Computed values

formula; case; method; remark; quadrupole interaction constant eQV_zz/h for zirconium-91 [MHz]; local spin population from Voronoi analysis [electrons]
monoclinic ZrO2; C–Si complex (C_O–Si_Zr), charge -1, spin 1/2, on the O site with 4 Zr at a mean 2.21 Å, about C1 symmetry, nucleus: Zr with 6 O at 2.07 to 2.31 Å and 1 C at 2.57 Å, 2.57 Å from the atom with the most spin; PBEsol on HSE06 geometries; this charge is never the stable one; -29.2; 0.017